{"formula": "Ca(O₂)Cl₂", "sg": "C2/m, monoclinic", "xc": "HSE", "highest O on-site moment magnitude within atom-centered spheres [μ_B]": 0.56}
{"formula": "Co₂Ni₄Zn", "sg": "C2/m, monoclinic", "xc": "r²SCAN", "V_zz(Co) [×10²¹ V/m²]": 1.60, "Co-site field-gradient asymmetry parameter": 0.58, "magnitude of C_Q(Co) [MHz]": 16.3, "frequency of the uppermost Co NQR line [MHz]": 3.37, "V_zz(Zn) [×10²¹ V/m²]": 0.78, "Zn-site field-gradient asymmetry parameter": 0.21}
{"formula": "RbNaTcF₆", "sg": "P3̄1c, trigonal", "xc": "r²SCAN", "local magnetic moment on Tc [μ_B]": 1.74, "local magnetic moment on F [μ_B]": 0.07}
{"formula": "GaTiSe₃", "sg": "Pnma, orthorhombic", "xc": "r2SCAN+rVV10", "average volume of gallium atoms by Bader partitioning [Å³]": 14.2, "average volume of titanium atoms by Bader partitioning [Å³]": 10.5, "average volume of selenium atoms by Bader partitioning [Å³]": 31.9}
{"formula": "Zn2Sn", "sg": "Cmcm", "xc": "r²SCAN", "C_abs/V of a small sphere in water (400–700 nm) [μm²/μm³]": 4.9, "C_abs/V of a small sphere in water (700–1350 nm) [μm²/μm³]": 1.5}
{"formula": "ordered Sr₀.₅Ca₀.₅CuSb", "sg": "P3̄m1, trigonal", "xc": "r²SCAN", "reflectivity for light of wavelength 450 nm [%]": 52, "reflectivity for light of wavelength 550 nm [%]": 54, "reflectivity for light of wavelength 633 nm [%]": 50, "reflectivity for light of wavelength 650 nm [%]": 49}
{"formula": "K3NdHo2S6", "sg": "C2/m", "xc": "HSE", "remark": "4f levels left out", "calculated direct band gap [eV]": 3.59}
{"formula": "Tl₂AgCuF₈", "sg": "P1̄, triclinic", "xc": "r2SCAN+U", "calculated electronic band gap E_g with SOC included [eV]": 0.00}
{"formula": "Rb₅ThF₉", "sg": "Cmc2₁, orthorhombic", "xc": "r²SCAN", "average volume of rubidium atoms by Bader partitioning [Å³]": 25.4, "average volume of thorium atoms by Bader partitioning [Å³]": 16.6, "average volume of fluorine atoms by Bader partitioning [Å³]": 16.5}
{"formula": "HoZrSb", "sg": "I4/mmm", "xc": "r2SCAN+rVV10", "total spin moment without the 4f contribution (with SOC) [μB per formula unit]": 0.09}
{"formula": "Tl₂HoYSe₄", "sg": "P2/m, monoclinic", "xc": "r2SCAN+rVV10", "electron effective mass along the b axis [mₑ]": 0.69, "electron effective mass m_e* at 4° from a [mₑ]": 0.72, "electron effective mass along a direction 4° from the reciprocal axis c* [mₑ]": 2.1}
{"formula": "Zr₂Ru₅Si₃", "sg": "Cmc2₁, orthorhombic", "xc": "r²SCAN", "ρλ figure of merit along the worst transport axis [×10⁻¹⁶ Ω m²]": 48.4}
{"formula": "FrHgCmSe₃", "sg": "Cmcm, orthorhombic", "xc": "r2SCAN+rVV10", "electron effective mass [mₑ]": 0.27}
{"formula": "β-sodium vanadium trioxide", "xc": "r²SCAN", "modulus of elasticity in shear [GPa]": 23.0, "elastic modulus (E) [GPa]": 57.0, "Poisson ratio": 0.24, "mass per unit volume [g/cm3]": 2.96, "bulk modulus −V(∂P/∂V) [GPa]": 27.8, "universal anisotropy": 1.7, "experimental value": "density = 2.877 g/cm³ (β, metamunirite, synthetic, specific gravity)"}
{"formula": "FePdAl₂", "sg": "P4/mmm, tetragonal", "xc": "r²SCAN", "bulk modulus [GPa]": 148}
{"formula": "C24H23BrO3", "sg": "P1", "xc": "r2SCAN+rVV10 shifted to the HSE06 gap", "index of refraction at 589 nm for light polarized 33° from the c-axis": 1.64, "index of refraction at 18° to the a-axis for a wavelength of 589 nm": 1.82, "n (λ = 589 nm, E at 40° to b)": 1.98}